First-principles data

## GaSe (No. 225)
LDA results
electronic density of states near the Fermi level (within about 0.2 eV): 0.381 states/eV per atom
mean Fermi velocity ⟨v_F⟩: 10.67 10⁵ m/s

## Sc2Y2GaSb5 (No. 166)
HSE06 results
electronic density of states near the Fermi level (within about 0.2 eV): 0.377 states/eV per atom

## TaPd7 (Fm-3m)
OFR2 results
electronic density of states near the Fermi level (within about 0.2 eV): 0.788 states/eV per atom

## HfTa2Te6 (No. 12), pressurized to 2 GPa
vdW-DF2 results
electronic density of states near the Fermi level (within about 0.2 eV): 0.564 states/eV per atom

## SrCu2GeSb2 (No. 164), +2% biaxial strain parallel to (0001), zero out-of-plane strain
vdW-DF-C09 results
electronic density of states near the Fermi level (within about 0.2 eV): 0.133 states/eV per atom

## Ca6Sc2O (No. 225)
HSE06 results
electronic density of states near the Fermi level (within about 0.2 eV): 0.860 states/eV per atom
isotropic shear modulus μ (Hill approximation): 12.25 GPa
Young's modulus (Voigt–Reuss–Hill average): 32.33 GPa
C11: 35.19 GPa
C12: 27.10 GPa
C44: 24.62 GPa

## IrNi6Ag (P4/mmm)
r2SCAN+rVV10 results
electronic density of states near the Fermi level (within about 0.2 eV): 0.947 states/eV per atom
spin polarization near the Fermi level: -61.85 %
largest atomic spin magnetic moment: 0.935 μB

## Zr3Pd2NiAl3 (No. 189), -0.5% [11-20] uniaxial strain
PBEsol results
electronic density of states near the Fermi level (within about 0.2 eV): 0.477 states/eV per atom
ΔE vs. the undeformed cell: 0.259 meV/atom
uniaxial stress σ (positive in tension): -0.665 GPa

## Cu2SiS4 (No. 121)
PBEsol results
electronic density of states near the Fermi level (within about 0.2 eV): 0.760 states/eV per atom

## La2AgGa (No. 225)
optB86b-vdW results
electronic density of states near the Fermi level (within about 0.2 eV): 1.098 states/eV per atom
mean Fermi velocity ⟨v_F⟩: 2.718 10⁵ m/s

## MnFe4Pt3 (No. 25)
HSEsol results
remark: not the ground state; doubtful: this method may have relaxed the cell to another structure than the given one
electronic density of states near the Fermi level (within about 0.2 eV): 0.263 states/eV per atom
spin polarization near the Fermi level: -17.00 %
largest atomic spin magnetic moment: 4.042 μB

## K2ZrTaO6 (Fm-3m)
LDA results
electronic density of states near the Fermi level (within about 0.2 eV): 0.499 states/eV per atom
isotropic shear modulus μ (Hill approximation): 98.14 GPa
Young's modulus (Voigt–Reuss–Hill average): 249.2 GPa
C11: 401.8 GPa
C12: 69.15 GPa
C44: 67.93 GPa

## Ta2TiMoSi4 (No. 25), -0.5% [010] uniaxial strain
LDA results
electronic density of states near the Fermi level (within about 0.2 eV): 0.419 states/eV per atom
ΔE vs. the undeformed cell: 0.169 meV/atom
uniaxial stress σ (positive in tension): -1.102 GPa

## Ni2PtAl3 (No. 156), biaxial ε_∥ = +1%, (10-10) plane
HSE06 results
electronic density of states near the Fermi level (within about 0.2 eV): 0.334 states/eV per atom
ΔE vs. the undeformed cell: 1.469 meV/atom
average in-plane stress (tensile positive): 2.204 GPa

## Mg6Co2Ag (No. 164)
r2SCAN+SOC results
electronic density of states near the Fermi level (within about 0.2 eV): 0.388 states/eV per atom
largest atomic spin magnetic moment: 1.774 μB
maximum on-site orbital magnetic moment (absolute value): 0.080 μB

## Ti4AuAl3 (No. 123)
r2SCAN results
electronic density of states near the Fermi level (within about 0.2 eV): 0.841 states/eV per atom